Zr9Si15Ge2C22 (P3), close pair by PBEsol (remark: doubtful: the cells may differ in a second way, such as a distortion that only some of them made, so their differences needn't come from the stated change) → E$_{int}$ of the pair (< 0 for attraction) 1.187 eV